When the magnesium aluminum selenide Mg2Al2Se5 (P-3m1) is calculated with r²SCAN+rVV10, the vibrational free energy (50 K) is 36 meV/atom, the vibrational free energy (100 K) is 32 meV/atom, the vibrational free energy (200 K) is 15 meV/atom, the vibrational free energy (298 K) is -12 meV/atom, the vibrational free energy (600 K) is -139 meV/atom and the vibrational free energy (1000 K) is -366 meV/atom. We ran r²SCAN+U and HSE06 on the vanadium molybdenum oxide VMoO5 (Cm) and found that its highest polar longitudinal frequency is 1011 cm-1. We ran r²SCAN+rVV10 on CdSnSb2 (I-42d) (at 600 K) and found that its median free path (heat carriers) is 75 nm, its median speed (heat carriers) is 1.8 km/s and its median lifetime (heat carriers) is 41 ps. When CsAsOF4 (P21/c) is calculated with DFT-r2SCAN, the rms displacement along one axis at 0 K (Cs) is 0.050 Å, the rms displacement along one axis at 0 K (As) is 0.043 Å, the rms displacement along one axis at 0 K (O) is 0.061 Å and the rms displacement along one axis at 0 K (F) is 0.072 Å. When Hf2N2Se (P6_3/mmc) is calculated with DFT-r2SCAN (remark: without LO-TO splitting), the top optical phonon is 645 cm-1. When the copper chromium sulfide CuCrS2 (R3m) is calculated with r²SCAN and PBEsol+U, the electronic permittivity is 14.4, the ionic permittivity is 2.80, the refractive index is 3.79, the birefringence is 0.144, the reflectance below the gap is 0.339 and the electronic polarisability is 12.7 Å³ per formula unit. We ran DFT-r2SCAN on the potassium niobium sulfide KNbS2 (P6_3/mmc) and found that its highest polar longitudinal frequency is 410 cm-1. When the copper indium selenide CuIn5Se8 (F-43m) is calculated with r²SCAN+rVV10, the mean phonon frequency (Cu) is 104 cm-1, the mean phonon frequency (In) is 113 cm-1 and the mean phonon frequency (Se) is 145 cm-1.